Calculated properties

crystal & space group & system & theory & remark & result \\
\hline
thermal ALD of Pt on Pt(111) from Pt(MeCp)(CH3)3, then HI, then H2 & - & doses: 10 Pa for 2 s then 100 Pa for 10 s then 100 Pa for 10 s, with 5 s purges & a mean-field microkinetic model on rev-vdW-DF2 (worse than guessing on published processes) & this model missed its lab check; the model has no sink for the precursor's carbon, so any that stays limits growth; no growth of Pt, with solid C favoured; that may be false, as this functional puts deposition too far uphill & net areal density of Pt atoms added per cycle at 100 °C 0.026 atoms/nm²; net areal density of Pt atoms added per cycle at 300 °C 0.033 atoms/nm² \\
amorphous oxide with a metal composition of In:Ga:Zn = 4:1:1 & - & O atom (bonded to 2 Ga and 1 Zn; 4.00 Å from the defect) at an O vacancy (charge +2; the missing O was bonded to 2 In, 1 Ga and 1 Zn; nearest metals Zn at 2.2 Å, Ga at 2.3 Å, In at 2.5 Å, In at 2.5 Å and Ga at 3.2 Å) & DFT-r2SCAN & not checked against measurements; a learned potential made the glass; includes a lasting rearrangement of the glass; without the cell's charged background, about 0.2 eV higher per unit of positive charge; with the core hole its sign may differ & initial-state chemical shift of the O 1s binding energy from its mean in the defect-free film 0.29 eV; change in the atom's initial-state O 1s binding energy on introducing the defect -0.05 eV \\
SiF4 adsorbed on bare Cu(100) & - & coverage 0.99 per nm², intact & rev-vdW-DF2 & the same calculation in r2SCAN+rVV10 missed its lab check & adsorbate binding energy E$_{b}$ (more negative = stronger binding) -0.19 eV \\
amorphous HfO2 with 6.7 F per nm² & - & Cl atom (bonded to Ta; one of 3 alike) of intact adsorbed TaCl5, coverage 0.84 per nm² & r²SCAN+rVV10 & one small patch, and a learned potential made the glass; the surface is metastable, as it has a lower form & Cl–Ta bond length 2.26 angstrom; vertical distance above the highest heavy atom of the adsorbate-free surface 0.4 angstrom \\
wurtzite aluminium nitride & - & oxygen replacing nitrogen next to scandium replacing aluminum, lowest-energy configuration for each charge state & DFT-r2SCAN & not checked against measurements & lowest principal elastic dipole moment at charge +1 and E$_{F}$ = E$_{v}$ (positive sign: defect expands the lattice) 4.6 eV; intermediate principal value of the elastic dipole tensor (positive = expansive) for charge state +1, Fermi level at the VBM 7.2 eV; largest principal elastic dipole component, q = +1, Fermi level referenced to and set at the VBM (positive sign for lattice dilation) 10.1 eV \\
elemental phosphorus (P) & Cmce & black phosphorus structure, a < c < b, uniaxial tension along [100], other stresses relaxed & r²SCAN+rVV10 & past the first instability in r2SCAN+rVV10 & [010] lateral strain at a longitudinal tensile strain of 22.5% -5.4 %; [010] lateral strain at a longitudinal tensile strain of 25% -6.5 %; [010] lateral strain at a longitudinal tensile strain of 27.5% -7.2 %; [010] lateral strain at a longitudinal tensile strain of 30% -8.1 % \\
formation of H$_{2}$SO$_{4}$ and GeH$_{2}$(OH)(OGeH$_{3}$) from S(O)$_{2}$(OH)(OOH) and GeH$_{2}$(OH)(GeH$_{3}$) in aqueous solution & - & 1 M in pure H2O, no dissociation, no explicit solvent waters & r²SCAN-D4/SMD//B3LYP-D4 & checked against only a few measurements & free-energy change ΔG from reactants to products at 25 °C -378.9 kJ mol⁻¹ \\
bilayer of GaSe-type GaInS2 (S-In-Ga-S from the bottom) on SnSe2 with its upper layer shifted 5/6 of the cell's long diagonal from AbC CaaC stacking & - & bottom-to-top lettering, capital letters mark anions, one common strained lattice for all layers, AbC AbbA registry at 1/3 & r²SCAN+rVV10 & not checked against measurements & energy relative to AbC AbbA stacking 45.14 meV per unit cell; perpendicular distance between facing atomic planes of neighbouring layers 3.513 angstrom; ΔV (top vacuum − bottom vacuum) 332.3 mV \\
Ge–O bond cleavage in Ge(OH)$_{3}$-OSiH$_{3}$, a cluster model of oxidized SiGe, via acidic hydrolysis with H$_{3}$O⁺ in aqueous solution & - & 6 additional explicit H₂O, etchant at 1 mol L⁻¹, associative reaction path & ωB97M-V/C-PCM//B3LYP-D4 & this method missed its lab check; the change with temperature is unreliable; probably too high, as the hydronium must stay beside the bond & log10 of the Eyring rate constant per bond (s⁻¹) at 80 °C and 1 M etchant 3.8; log10 of the Eyring rate constant per bond (s⁻¹) at 160 °C and 1 M etchant 3.5 \\
zircon (ZrSiO$_{4}$) & - & fluorine replacing oxygen next to nitrogen replacing oxygen, charge -1, spin 1/2, about Cs symmetry, nucleus: O with 1 Si at 1.61 Å and 2 Zr at 2.15 to 2.18 Å, 2.15 Å from the atom with the most spin & DFT-HSE06 & this charge is never the stable one; the sign means little, as η is near 1 & quadrupolar coupling constant χ of oxygen-17 -2.83 MHz; η 0.93 \\
I adatom on mixed-terminated (Ru/Si) CsCl-type RuSi(110) in the presence of 7.2 adsorbed Cl per nm² & - & surface cell area 0.97 nm² & r²SCAN+rVV10//rev-vdW-DF2 & the same calculation in rev-vdW-DF2 missed its lab check on clean surfaces; the layer rearranges into a higher form than its reference, and a lower one may exist & adsorption energy ΔE$_{ads}$ (exothermic negative) -2.25 eV; shift in adsorption energy vs. the clean surface (positive if weaker) 0.53 eV \\
isolated Zr adatom at the A step of stepped Ru(0001) (square microfacet) & - & - & DFT-PBEsol & - & E(step foot) − E(terrace) -1.170 eV \\
(2×2)-O/Ir(111), 0.25 ML in fcc hollow sites & - & band of the antisymmetric C-H stretch of CH3 bonded to C (2 modes per cell) at the reacting site after the step Ru(EtCp)2 → C14H17Ru* + H* (Ru(EtCp)2 dissociates at a C-H bond of an ethyl's CH3), cell area 1.0 nm² & rev-vdW-DF2 & not checked against measurements; the product may have lower forms & I$_{IR}$ per cell (E ⊥ surface) 2.8 km/mol \\
alpha-quartz silicon dioxide & - & iridium replacing silicon, charge -2, spin 1/2, about C1 symmetry, nucleus: O with 1 Si at 1.58 Å and 1 Ir at 2.05 Å, part of the defect, 2.05 Å from the atom with the most spin & r²SCAN on HSE06 geometries & in a test radical the isotropic part was over 25% off the all-electron value & a$_{iso}$(¹⁷O) 1.83 MHz; ¹⁷O dipolar hyperfine coupling T (A∥ = a$_{iso}$ + 2T) 0.37 MHz \\
O-doped 2H-WSe$_{2}$ (P63/mmc) with 2.08% of Se sites substituted (6.7×10²⁰ cm⁻³) & - & layered bulk, neutral dopants in a periodic supercell, undoped r2SCAN+rVV10 lattice parameters, without SOC & TASK on r²SCAN+rVV10 geometries & not checked against measurements & number of free carriers per dopant atom in the host bands 0.00 \\
pristine CoO(100) surface & - & reaction CoCl2(PMe3)2* + 2 H* (on O) → Co vacancy holding 2 H + CoCl2(PMe3)2(g) at a top Co atom (originally bonded to 5 O), 1.42 nm² surface cell & r²SCAN+rVV10 & not checked against measurements; a structure isn't fully relaxed; another spin state is close in energy & energy required for desorption of the etch product 2.51 eV \\
cubic boron monoarsenide & - & carbon replacing arsenic next to a hydrogen interstitial, charge -1, C3v symmetry, local vibrational mode: the 5th highest of 7 found about its light atoms, in a phonon gap & DFT-r2SCAN & further local modes may be missing & fraction of the mode's kinetic energy on a B atom 1.21 Å from the defect's H atom 0.69; kinetic energy distribution (KED) fraction for the C atom in the defect 0.08; kinetic energy distribution (KED) fraction for the H atom in the defect 0.08 \\
gaseous Mo(Si(OH)3)2(MeCp)(CO)(NO) & - & - & ωB97X-D3(BJ) & - & electric dipole moment 3.33 D \\
amorphous oxide of Ga and Zn in the atomic ratio 1:5 & - & O atom (bonded to 4 Zn; 2.89 Å from the defect) at an O vacancy (charge +2; the missing O was bonded to 2 Ga and 1 Zn; nearest metals Ga at 2.1 Å, Zn at 2.6 Å, Zn at 3.0 Å, Ga at 3.3 Å and Zn at 3.4 Å) & LAK on r²SCAN geometries & such values missed their lab check; a learned potential made the glass & NQCC C_Q for ¹⁷O -2.88 MHz \\
amorphous oxide of Ga and Zn in the atomic ratio 5:1 & - & Ga atom (bonded to 5 O at 1.86 to 2.13 Å) (the lower in coupling of 2 such), non-defective cell, melt-quench realization 8 & LAK on r²SCAN geometries & such values missed their lab check; a learned potential made the glass & ⁷¹Ga quadrupolar coupling constant C_Q -16.5 MHz \\
amorphous oxide with a metal composition of In:Ga:Zn = 1:2:1 & - & O atom (neighbours Ga at 1.84 Å (which has 4 O), Ga at 1.88 Å (5 O), Zn at 2.03 Å (4 O)), non-defective cell, melt-quench realization 5, spectrum broadened by 1 eV, photon energies calibrated using the experimental ZnO peak & LAK with a full core hole on r²SCAN geometries & not checked against measurements; a learned potential made the glass & O K-edge absorption intensity at the top of peak 1 of 2 (as a cross section) 1.33 Mb; O K-edge absorption cross section at the 2nd of 2 peaks 0.33 Mb \\
amorphous In-Ga-Zn oxide (In:Ga:Zn = 3:2:1) & - & O atom (bonded to 1 In and 2 Ga; 2.57 Å from the defect) at interstitial H (charge -1; as H on metal; nearest metals Ga at 1.7 Å, Zn at 1.7 Å, Ga at 2.4 Å, In at 2.9 Å and In at 2.9 Å) & DFT-r2SCAN & not checked against measurements; a learned potential made the glass; usually not the lowest form at this charge; without the cell's charged background, about 0.2 eV higher per unit of positive charge; with the core hole its sign may differ & initial-state chemical shift of the O 1s binding energy from its mean in the defect-free film 0.01 eV; change in the atom's initial-state O 1s binding energy on introducing the defect 0.04 eV \\
4H-carborundum & - & magnesium replacing silicon next to a native carbon interstitial, Si_k site, net magnetic moment 1 μB when the charge is -1 and 0 μB when it is -2 & DFT-HSE06 & such values missed their lab check & E$_{rel}$ (q = -1, from the q = -2 geometry) 0.51 eV; Huang–Rhys factor in charge state -1, starting from the geometry of charge state -2 6.9; effective phonon energy at charge -1, -1/-2 configuration coordinate 68 meV; E$_{rel}$ (q = -2, from the q = -1 geometry) 0.50 eV; Huang–Rhys factor in charge state -2, starting from the geometry of charge state -1 6.8; effective phonon energy at charge -2, -1/-2 configuration coordinate 69 meV \\
AlMe2(OiPr) adsorbed on fluorinated bixbyite In2O3(111), with 3.4 bridging F per nm² & - & intact molecule, surface coverage 0.56 nm^-2 & RPBE-D3//r²SCAN+rVV10 & not checked against measurements; counts from the monomer, though the vapour can be largely dimers; at best metastable, as a reacted form is lower in r2SCAN+rVV10 & adsorbate binding energy E$_{b}$ (more negative = stronger binding) -2.19 eV \\
β-gallia & C2/m & zirconium replacing gallium next to a native oxygen interstitial, charge 0, spin 1/2, on the Ga site with 6 O at a mean 2.00 Å, about C1 symmetry, nucleus: Ga with 5 O at 1.86 to 2.00 Å, 2.0 Å from the atom with the most spin & DD-PBE0 on HSE06 geometries & this charge is never the stable one & e²qQ/h for ⁶⁹Ga 21.8 MHz; spin-up minus spin-down electron count in the atom's Voronoi cell -0.010 electrons \\
TiO$_{2}$ (rutile, 16 f.u.) with Zn-for-Ti substitution (×1) and interstitial Zn (×1) & - & most stable arrangement identified, unstressed, Cm (No. 8), ideal rutile frame with a ≤ b, mechanically clamped monodomain at 0 K & r²SCAN+rVV10 with PBEsol's Born charges and ε∞ & this method missed its lab check; the rutile cell can't hold a distortion that may lower it; undoped rutile TiO2 comes out much too soft & orientationally averaged static dielectric constant 114; ε$_{a}$(0) 91.5; b-axis static k value 108; static permittivity parallel to the c axis 144 \\
amorphous oxide of In and Zn in the atomic ratio 1:5 & - & O atom (bonded to 1 In and 3 Zn; 3.04 Å from the defect) at an O vacancy (charge +2; the missing O was bonded to 2 In and 2 Zn; nearest metals In at 2.4 Å, In at 2.5 Å, Zn at 2.6 Å, Zn at 2.6 Å and Zn at 3.4 Å) & HSE06 on r²SCAN geometries & such values missed their lab check; a learned potential made the glass & NQCC C_Q for ¹⁷O 1.77 MHz \\
EtSH adsorbed on bare monoclinic ZrO2(001) & - & coverage 0.93 per nm², intact & HSE06-D3//r²SCAN+rVV10 & not checked against measurements; the surface is metastable, as it has a lower form; at best metastable, as a reacted form is lower in r2SCAN+rVV10 & adsorbate binding energy E$_{b}$ (more negative = stronger binding) -1.27 eV \\
otherwise H-covered Ge(001)-2×1 & - & reaction SnH2* → Sn* + H2(g) (elimination from an adsorbed fragment; the group's H leaves with one of its own H atoms) bridging neighbouring atoms of two dimers in one row (Ge and Ge), 2.56 nm² cell & transition-state theory on HSE06-D3(BJ)//r²SCAN+rVV10 with a ωB97M-V cluster correction & not checked against measurements & log10 of the rate constant in s⁻¹ at 300 °C -2.3; log10 of the rate constant in s⁻¹ at 400 °C 0.1; log10 of the rate constant in s⁻¹ at 500 °C 1.8 \\
amorphous In-Ga oxide (In:Ga = 1:2) & - & Ga atom (bonded to 4 O; 2.75 Å from the defect) at interstitial H (charge +1; as a hydroxyl; nearest metals Ga at 2.6 Å, Ga at 2.6 Å, Ga at 2.7 Å, Ga at 3.1 Å and In at 3.3 Å) & LAK on r²SCAN geometries & such values missed their lab check; a learned potential made the glass; includes a lasting rearrangement of the glass; the sign means little, as η is near 1 & ⁷¹Ga quadrupolar coupling constant C_Q -19.9 MHz \\
α-aluminium oxide & R$\bar{3}$c & molybdenum replacing aluminum, net spin moment: 1 μB for charge +2, 2 μB for charge +1 & DFT-HSE06 & such barriers missed their lab check, and real ones can be far lower & Marcus-theory energy barrier to hole capture, initial charge +1 0.24 eV \\
rutile (titania) & - & manganese replacing titanium, net spin moment: 4 μB for charge +1, 3 μB for charge 0 & DFT-HSE06 & the same atoms are lower as another defect; depends on the cell's size; such barriers missed their lab check, and real ones can be far lower & classical electron capture barrier at charge +1 from the configuration coordinate diagram 1.30 eV \\